First-principles data

[LDA on PBEsol geometries] a-Ti30Si45O25, quenched from the melt (remark: its elements have begun to separate, so it may depend on the cell's size; a learned potential made the glass): density of states at the Fermi level = 0.45 states/(eV atom)
[r2SCAN on PBEsol geometries] copper dialuminide in I4/mcm, random distribution of Ar on the Al sublattice, 9% of Al sites, equivalent to 6.2 per 100 total lattice sites (remark: the lattice partly rebuilt itself on relaxing; a cell changed shape, which a film might not allow; not fully relaxed): density of states at the Fermi level = 0.30 states/(eV atom)